{"compound": "α-cristobalite SiO2(101) with a single-silanol density of 4.9 nm⁻²", "system": "band of the symmetric C-H stretch of CH3 bonded to O (3 modes per cell) at the reacting site before the step O-Hf(OMe)3* → O-HfH(OMe)2* + H2C=O (earlier: Hf(OMe)4 monomer binds at O-H and loses OMe as MeOH), computational cell 1.6 nm² in area", "method": "rev-vdW-DF2", "remark": "not checked against measurements", "IR intensity per cell with the field normal to the surface [km/mol]": 81}
{"compound": "W on Ga's site near the interface of amorphous HfO2 on amorphous InGaZnO4", "system": "1.4 Å into the amorphous InGaZnO4 from interface 1", "method": "HSE06", "remark": "one site in one model; one charge is only metastable; the glass itself may hold the carrier", "thermodynamic transition level ε(+1/0) relative to the valence band maximum of amorphous InGaZnO4 [eV]": 3.60}
{"compound": "HfZrO4", "space_group": "No. 7", "system": "Ga_Hf–Y_Hf pair, polar orthorhombic phase, Hf and Zr in alternate (001) planes, charge -1, spin 1/2, about C1 symmetry, nucleus: O with 1 Ga at 1.95 Å, 1 Zr at 2.27 Å and 1 Y at 2.52 Å, with the most spin", "method": "PBEsol on HSE06 geometries", "remark": "a lower, rearranged state exists", "Fermi contact hyperfine coupling a_iso of ¹⁷O [MHz]": -28.7, "anisotropic ¹⁷O hyperfine coupling constant b (A∥ = a + 2b) [MHz]": -80.0, "nuclear quadrupole coupling constant of ¹⁷O [MHz]": -7.41, "net unpaired spin inside the atomic Voronoi polyhedron [electrons]": 0.532}
{"compound": "TaN(100) (cubic, clean, distorted)", "system": "surface N atom (bonded to 2 Ta, and to Si of the adsorbate; 0.9 Å above the adsorbate-free surface's top heavy atom) beside reacted SiH3 (split into SiH (on N and Ta) and 2 × H (on Ta)), surface coverage 0.65 nm⁻²", "method": "r2SCAN+rVV10", "remark": "the thin slab distorts; the surface is metastable, as it has a lower form; other products may be lower", "nitrogen–tantalum bond length [Å]": 2.00, "N(surface)-Si(adsorbate) bond distance [Å]": 1.77}
{"compound": "an N vacancy with added Cl near the interface of Si3N4 on the polar faces of Al0.25Ga0.75N", "system": "1.4 Å into the Al0.25Ga0.75N from interface 1, the metal face, (0001), of Al0.25Ga0.75N against Si3N4", "method": "HSE06", "remark": "one site in one model", "integrated spin density in charge state +2 [μ_B]": 0.00, "minimum bond length at the Cl atom (Cl–Ga bond), charge state +2 [Å]": 2.364, "IAO partial charge on Cl (charge state +2) [e]": 0.05}
{"compound": "WF6 on GaN(10-10) with each top-layer Ga capped by one F and each top-layer N by one H", "system": "molecular adsorption, coverage 1.01 nm⁻²", "method": "HSE06-D3//r2SCAN+rVV10", "remark": "not checked against measurements", "E_slab+ads − E_slab − E_ads,free [eV]": -0.51}
{"compound": "β-Si3N4(0001) with 6.0 NH2 and 6.0 NH per nm²", "system": "band of the Si-N stretch of NH2 bonded to Si (mixed with the motion of the slab's own bonds; 4 modes per cell) at the reacting site before the step Ru(chd)(CO)3 → Ru(chd)(CO)2* + CO (chd = 1,3-cyclohexadiene), 1.5 nm² cell", "method": "rev-vdW-DF2", "bond length averaged over the stretching bonds [Å]": 1.741}
{"compound": "cubic In2O3", "system": "Mo_In, charge +2, spin 1/2, on the In site with 6 O at a mean 2.19 Å, about C2 symmetry, nucleus: In with 6 O at 2.17 to 2.22 Å, 5.12 Å from the atom with the most spin", "method": "HSE06", "remark": "the isotropic part lacks core polarization", "Fermi contact hyperfine parameter a of ¹¹⁵In [MHz]": 7.44, "anisotropic ¹¹⁵In hyperfine interaction constant b (A∥ = a + 2b) [MHz]": 0.24}
{"compound": "one additional N atom incorporated in an amorphous Mo2C matrix", "system": "averaged over supercells, no ZPE correction", "method": "PBEsol on rescaled r2SCAN geometries", "remark": "not checked against measurements; a most stable site has a host atom moved to another place, and a lower one may have been missed; a cell of the glass isn't fully settled; a learned potential made the glass", "ΔE_sol per atom from N2(g) at the lowest-energy site [eV]": -1.48}
{"compound": "GaAs (space group F-43m) doped with P to 1.4×10²¹ cm⁻³ (6.25% substitution of As)", "system": "periodic neutral impurities, r2SCAN lattice of the undoped host, spin-orbit coupling neglected", "method": "TASK on r2SCAN geometries", "remark": "not checked against measurements", "number of mobile carriers per dopant in the bands of the host": 0.00}
{"compound": "the gas-phase ligand exchange Al(CH3CH(CH3)O)(CH3)2 + SiCl(CH3)3 → Al(CH3CH(CH3)O)(CH3)Cl + Si(CH3)4", "method": "PW6B95-D3(BJ)//ωB97X-D3(BJ)", "remark": "not checked against measurements", "reaction enthalpy ΔHr (298 K) [kJ/mol]": -54.3}
{"compound": "clean Mo(110)", "system": "band of the antisymmetric Mo-O stretch of O bonded to three Mo (the lower in wavenumber of 2 such; one mode per cell) at the reacting site after the step OMe* → O* + CH3* (earlier: OMe is adsorbed alone), computational cell 1.1 nm² in area", "method": "PBEsol", "remark": "such values missed their lab check in r2SCAN+rVV10; the product may have lower forms", "ν̃_harm [cm⁻¹]": 357}
{"compound": "S-substituted polar orthorhombic Hf0.5Zr0.5O2 (Pca2_1) with S on 1.56% of the anion sites", "system": "stress-free cell, one SQS of composition Hf16Zr16O63S, uniform +P to -P reversal, polar ↔ spacer layers", "method": "r2SCAN+rVV10", "average relative displacement of anions and cations on polarization reversal [Å]": 0.574, "mean effective charge of an anion over its switching displacement [e]": -1.95}
{"compound": "glassy Ga2O3", "system": "O atom (neighbours Ga at 1.84 Å (which has 4 O), Ga at 1.86 Å (4 O), Ga at 1.98 Å (3 O); 2.16 Å from the defect) at an O vacancy (charge 0; the missing O was bonded to 3 Ga; nearest metals Ga at 1.4 Å, Ga at 1.6 Å, Ga at 2.3 Å, Ga at 3.1 Å and Ga at 3.6 Å)", "method": "r2SCAN ΔSCF", "remark": "not checked against measurements; a learned potential made the glass", "O 1s BE shift vs. mean O BE of the defect-free film [eV]": 0.74}
{"compound": "aqueous-phase scission of the germanium–oxygen bond in Ge(OH)F2-OGe(OH)3 (a molecular model for GeO2) by the HF2⁻ ion", "system": "3 additional explicit water molecules, 1 M etchant, associative pathway, not the lowest path found", "method": "LC-ωPBE-D3(BJ)/SMD//B3LYP-D4", "remark": "this method missed its lab check", "Δ‡G at 25 °C (greatest increase from the reactants or any preceding local minimum) [kJ/mol]": 38.2}
{"compound": "protonolysis reaction Ta(CH3O)2Cl3(g) + CH3OH(g) → Ta(CH3O)3Cl2(g) + HCl(g)", "method": "ωB97X-D3(BJ)", "d(Ta–O) of the new bond in the first product [Å]": 1.86, "Mayer bond index for the Ta-O bond formed in the first product": 1.19, "Hirshfeld partial charge on the Ta atom of the first product [e]": 0.79, "r_H–Cl (new bond in product 2) [Å]": 1.28, "H–Cl Mayer bond order in the second product (new bond)": 0.99}
{"compound": "amorphous HfO2 on an amorphous In2O3 substrate", "system": "In atom (bonded to 5 O at 2.07 to 2.18 Å; 2.6 Å from the defect's centre; 2.4 Å into the amorphous In2O3 from the interface) at an O vacancy (charge +2; at the interface) in a stack", "method": "PBEsol ΔSCF on HSE06 geometries", "remark": "atoms' shifts narrowly missed their lab check; one small model of the interface; includes a wider rearrangement of the stack", "In 3d BE shift vs. the same atom without the defect [eV]": 0.39, "initial-state component of the In 3d CLS vs. the same atom in the defect-free cell [eV]": 0.41, "contribution of final-state screening to the indium 3d XPS shift compared with the same atom without the defect [eV]": -0.02}
{"compound": "amorphous oxide of In and Zn in the atomic ratio 2:1", "system": "O atom (bonded to 1 In and 2 Zn; 3.02 Å from the defect) at interstitial H (charge -1; as H on metal; nearest metals In at 1.8 Å, In at 2.1 Å, In at 2.4 Å, Zn at 3.0 Å and Zn at 3.1 Å)", "method": "r²SCAN", "remark": "such values missed their lab check; a learned potential made the glass; usually not the lowest form at this charge", "¹⁷O quadrupolar coupling constant C_Q [MHz]": 5.45, "asymmetry parameter η of the electric field gradient tensor": 0.31}
{"compound": "Ho:HfO2 in the antipolar Pbca phase, 6.25 cation% Ho, with compensating V_O on 1.56% of O sites", "system": "fully relaxed, single Hf30Ho2O63 SQS", "method": "HSE06 on r2SCAN+rVV10 geometries", "remark": "not checked against measurements; 4f levels left out", "energy of the highest filled state with respect to the polar Pca2_1 phase's, with the anions as the alignment reference [eV]": -0.12, "ΔEC relative to the polar Pca21 phase (aligned at the anions) [eV]": 0.44}
{"compound": "the gas-phase dissociation SiCl3(OtBu) → SiCl3 + OtBu", "method": "CCSD(T)//ωB97X-D3(BJ)", "remark": "not checked against measurements", "BDE at 0 K [eV]": 5.21}
{"compound": "loss of the cyclo-CCHCHCHCH ligand from Ir(cyclo-CCHCHCHCH)(CO)2* to the Ir(211) surface, leaving Ir(CO)2*", "method": "harmonic transition-state theory on r2SCAN+rVV10//rev-vdW-DF2", "remark": "the same calculation in rev-vdW-DF2 missed its lab check on barriers; an adsorbate's ring lies on the surface, and has nearly left its metal; no saddle, and the path may rise further", "log10(k1/s⁻¹), forward step, T = 200 °C": 7.5, "log10(k1/s⁻¹), forward step, T = 300 °C": 8.3, "log10(k1/s⁻¹), forward step, T = 400 °C": 9.0}
{"compound": "interstitial C near the interface of SiO2 on the polar faces of 4H-SiC (model 3)", "system": "4.9 Å into the amorphous SiO2 from interface 1, the Si face, (0001), of 4H-SiC against SiO2, bonded to 1 O + 1 Si at charge +2, bonded to 1 O + 2 Si at charge -1", "method": "HSE06", "remark": "one site in one model; this method missed its lab check", "C-13 Fermi-contact coupling constant of the atom with the highest spin density, charge state +1 [MHz]": 275.6}
{"compound": "elementary step Si3H8* → SiH3SiHSiH3* + H* on the Si termination of Mo3Si(110) at 17.0 nm⁻² O precoverage", "system": "slab area 1.35 × 10⁻¹⁴ cm² per cell", "method": "optB88-vdW//rev-vdW-DF2", "remark": "the same calculation in rev-vdW-DF2 missed its lab check on clean surfaces' barriers; the surface itself rearranges; the layer rearranges into a lower form than its reference; an adsorbed state may be short-lived; it may split as it lands; the layer has a lower arrangement that the search missed; the saddle has no imaginary mode on a rigid slab; counts from the reactant's rearranged layer; the top may be too high, as its layer is in a higher form than the reactant's; the search may have missed a lower arrangement of the layer; may include a further rebuilding of the surface", "energy barrier for the surface reaction from the adsorbed initial state [eV]": 1.48}
{"compound": "amorphous In-Ga-Zn oxide (In:Ga:Zn = 1:3:6)", "system": "Ga atom (bonded to 4 O; 3.79 Å from the defect) at an O vacancy (charge +2; the missing O was bonded to 2 Ga and 1 Zn; nearest metals Ga at 1.8 Å, Zn at 1.9 Å, Ga at 2.7 Å, In at 3.1 Å and Zn at 3.1 Å)", "method": "HSE06 on r2SCAN geometries", "remark": "such values missed their lab check; a learned potential made the glass", "⁷¹Ga quadrupole coupling constant (C_Q) [MHz]": -16.4}
{"compound": "lone cesium adatom on suspended monolayer 1H-WS2 with one oxygen dopant replacing an S atom of the upper face", "method": "r2SCAN+rVV10", "remark": "this method missed its lab check", "binding energy at the most stable site, relative to the free atom (positive = bound) [eV]": 2.22, "energy at the top of the pass-through barrier, relative to the atom far from the sheet [eV]": 12.45, "energy relative to bulk Cs at its deepest site [eV]": -1.44, "ΔETS for passing through the sheet (ref. bulk Cs) [eV]": 13.23, "relative energy of the deepest site (zero: adatom on pristine sheet) [eV]": -0.52, "energy at the top of the pass-through path measured from the adatom state on the pristine monolayer [eV]": 14.14}
{"compound": "lone Pd adatom at a square-microfaceted A step on Ti(0001)", "method": "PBEsol", "remark": "the same calculation in r2SCAN+rVV10 missed its lab check on metal adatoms", "energy change on adsorbing a free atom at the step's foot (negative if bound) [eV]": -5.805}
{"compound": "complexation of aqueous [NbO(C3H2O4)(OH)(H2O)2] by C3H4O4 to form [NbO(C3H2O4)(C3H3O4)(H2O)2] with loss of H2O", "system": "ligand, in any protonation state: malonate", "method": "PBE0-D3(BJ)/SMD//B3LYP-D4 with 12 explicit outer waters", "remark": "not checked against measurements, and ωB97M-V/SMD's mean absolute error on binding constants is 2.5 log units", "base-10 logarithm of the equilibrium constant at 25 °C": -1.3}
{"compound": "amorphous oxide of In and Ga in the atomic ratio 1:5", "system": "O atom (bonded to 2 Ga at 1.82 to 1.85 Å), defect-free quenched configuration #5", "method": "r2SCAN with semicore states", "remark": "such values missed their lab check; a learned potential made the glass", "¹⁷O quadrupolar coupling constant C_Q [MHz]": 5.67}
{"compound": "amorphous indium gallium zinc oxide with an atomic ratio of In:Ga:Zn = 1:2:1", "system": "Zn atom (neighbours O at 1.93, 1.94, 1.95 and 1.97 Å; nearest metal Ga at 3.10 Å), defect-free quenched configuration #6", "method": "r²SCAN", "remark": "not checked against measurements; a learned potential made the glass", "Zn 1s XPS binding energy shift (initial-state approximation) referenced to the mean of all Zn sites in the defect-free film [eV]": -0.45}
{"compound": "hydroxylated monoclinic HfO2(001), with 7.6 bridging OH per nm²", "system": "band of the bend of OH bonded to two Hf (the highest in wavenumber of 3 such; 3 modes per cell) at the reacting site before the step O-H* + MoO2Cl2 → O-MoO2Cl* + HCl, 1.1 nm² cell", "method": "r2SCAN+rVV10", "remark": "not checked against measurements", "IR intensity per cell with the field normal to the surface [km/mol]": 2.5}
{"compound": "C", "space_group": "No. 227", "system": "Cl_i, in the q = -1 charge state", "method": "HSE06 (partly with r2SCAN force constants) + T-matrix", "remark": "not checked against measurements; from a small supercell, whose images affect the defect strongly", "lowest resonant phonon-scattering frequency, sharp or broad, from the scattering phase shifts [THz]": 7.8}
{"compound": "cubic BAs", "system": "H_i, charge -1, C3v symmetry, local vibrational mode: the 3rd highest of 4, mostly of atoms other than the defect's H, 2-fold degenerate", "method": "r²SCAN", "remark": "may lie within the host's longitudinal optical band", "fractional contribution to the mode kinetic energy from a B neighbour 1.20 Å away from the H of the defect": 0.71}